Computed values

Within DFT (PBE), K4TiSe4 [I-4] is found to have an atomic volume of 41 Å³ per atom. ScNi2Al3 [P6/mmm] was studied in r2SCAN meta-GGA, where its magnetization M equals 0.0 μ_B/atom.